Compound & Symmetry & Functional & Result \\
\hline
BaFe$_2$Ga$_3$ & Cmcm & DFT-r2SCAN & resistivity–mean free path product along the worst axis 52.7 ×10⁻¹⁶ Ω m² \\
MnPt$_9$Ga$_2$ & P4/mmm & DFT-r2SCAN & resistivity–mean free path product along the worst axis 13.1 ×10⁻¹⁶ Ω m²; transport spin polarization 9 % \\